DFT results

CCSD(T)//ωB97X-D3(BJ) run on electron-induced heterolytic cleavage CF3CH2OH → CF2CH2OH⁺ + F⁻ in the gas phase, parent molecule: 2,2,2-trifluoroethanol (remark: not checked against measurements) finished: thermochemical threshold energy at 0 K = 10.00 eV
B2GP-PLYP-D3(BJ)//ωB97X-D3(BJ) run on gas-phase ion-pair formation e⁻ + GeCl3(NMe2) → GeCl3⁻ + NMe2⁺ + e⁻ (remark: not checked against measurements; a ground state's spin is unsure; the ion is taken intact, though it has a lower isomer) finished: thermochemical threshold energy at 0 K = 8.15 eV
PBE0-D3(BJ)//ωB97X-D3(BJ) run on gas-phase electron-impact dissociative ionization RhClBr + e⁻ → Br⁺ + RhCl + 2e⁻ (remark: not checked against measurements) finished: thermochemical threshold energy at 0 K = 14.48 eV
CCSD(T)//ωB97X-D3(BJ) run on gas-phase dissociative electron attachment e⁻ + SiMe3(OH) → SiMe2(OH)⁻ + CH3 (remark: not checked against measurements) finished: thermochemical threshold energy at 0 K = 3.00 eV